{"formula": "a free-standing (010) film of 6 cation layers cut from monoclinic (P21/c) HfO2", "case": "with 1 × (O replaced by NH) on each face per 26 Å² cell", "xc": "r2SCAN+rVV10", "remark": "not checked against measurements", "average Bader charge on the cations of cation plane 1, counting inwards from the surface (mean of the two sides) [e]": 2.57, "average Bader charge on the cations of cation plane 2, counting inwards from the surface (mean of the two sides) [e]": 2.64, "average Bader charge on the cations of cation plane 3, counting inwards from the surface (mean of the two sides) [e]": 2.65}
{"formula": "isolated slab with 6 metal-atom layers built from bulk P42/nmc Hf0.5Zr0.5O2 in the (112) orientation", "case": "Miller indices referred to a 3.6 × 3.6 × 5.2 Å cell, alternating Hf and Zr planes, clean surface", "xc": "r2SCAN+rVV10", "remark": "not checked against measurements; the film left that phase as it relaxed, and what it became depends on the search", "average Bader charge on the cations of cation plane 1, counting inwards from the surface (mean of the two sides) [e]": 2.59, "average Bader charge on the cations of cation plane 2, counting inwards from the surface (mean of the two sides) [e]": 2.65, "average Bader charge on the cations of cation plane 3, counting inwards from the surface (mean of the two sides) [e]": 2.67}
{"formula": "free-standing (010) slab of antipolar orthorhombic (Pbca) ZrO2 with 8 cation layers", "case": "Miller indices referred to a 10.1 × 5.3 × 5.1 Å cell, clean surface", "xc": "r2SCAN+rVV10", "remark": "not checked against measurements", "average Bader charge on the cations of cation plane 1, counting inwards from the surface (mean of the two sides) [e]": 2.59, "average Bader charge on the cations of cation plane 2, counting inwards from the surface (mean of the two sides) [e]": 2.67, "average Bader charge on the cations of cation plane 3, counting inwards from the surface (mean of the two sides) [e]": 2.68, "average Bader charge on the cations of cation plane 4, counting inwards from the surface (mean of the two sides) [e]": 2.68}